At the rSCAN level, ordered Al₀.₇₅Ga₀.₂₅N (P4̄3m) (remark: doubtful: it includes the strain energy of another functional's geometry) shows an excess enthalpy over a mechanical mixture of F4̄3m GaN and F4̄3m AlN of 0.181 meV/atom.
According to GGA-PBEsol, the (111) surface of L12 Pd3Fe (Pm-3m) (11.0 Å film) has a net magnetic moment μ of 1.1 Bohr magnetons per atom.
According to MACE-MPA-0 (machine-learned potential), Al₅Cu₄Ni (Cm) has a Hill shear modulus of 66.61 GPa, a modulus of elasticity (Hill average) of 168.8 GPa, a Poisson's ratio from the Hill-averaged bulk and shear moduli of 0.267, a longitudinal sound speed in the polycrystalline material of 6.228 km/s, a shear sound speed (polycrystalline) of 3.510 km/s and a Debye temperature from elastic constants of 485.2 K.
According to GGA-PBE, CuSi₂P₃ (P3m1) has a lattice parameter along the a axis of 3.752 Å, a unit-cell edge length c of 9.082 Å, a density of 3.189 g/cm³, a mean NN distance of 2.248 Å and a closest atom–atom distance of 2.178 Å.
At the GGA-PBE level, Ge substituting for Sb in Na3SbO4 (P-43n) (1 in 4) (remark: doubtful: it includes the strain energy of another functional's geometry) shows a ΔE_sub of -0.2 eV.
According to MACE-MPA-0 (machine-learned potential), Sn₃Ge₄C₃ (Cm) has a Hill shear modulus of 32.44 GPa, a modulus of elasticity (Hill average) of 87.72 GPa, a maximum zone-centre phonon frequency ω_max of the modelled cell of 498.0 cm⁻¹, a Poisson's ratio from the Hill-averaged bulk and shear moduli of 0.352, a calculated Vickers hardness (empirical relation) of 4.898 GPa and a longitudinal sound speed in the polycrystalline material of 4.827 km/s.
As measured, SiO2 (amorphous) has a mean surface energy of 0.27 J/m² (surface enthalpy). According to revPBE, the (010) facet of SiO₂ (Pna2₁) (10.6 Å film) (remark: doubtful: it includes the strain energy of another functional's geometry) has a surface energy of 1.8 J/m2.
According to optB88-vdW, a 2D slab of ordered Hf₀.₅Zr₀.₅SeTe (Pm) (1 layer) has a work function of 4.4 eV.
According to GGA-PBEsol, ordered Mg₀.₅Zn₀.₅Te (R3m) has an atomic volume of 31 A^3/atom.
At the GGA-PBE level, the (001) surface of CaAg (Cmcm) (7.0 Å film) shows a mean NN distance of 3.014 Å, a slab thickness between the outermost nuclei of 4.568 Å and a closest atom–atom distance of 2.897 Å.
At the GGA-PBEsol level, Pt substituting for Co in hcp Co (P63/mmc) (4.17% Pt) shows a DOS within ~0.4 eV of E_F of 0.978 states/eV per atom, a spin polarization near the Fermi level of -46.60 %, a total spin magnetic moment of the cell of 36.58 μ_B and a maximum atom-resolved spin moment of 1.612 μ_B.
According to vdW-DF-cx, a 2D slab of ε-MoO₃ (1 layer) has a directional harmonic mean hole mass ⟨1/m_h*⟩⁻¹ of 1.176 m₀.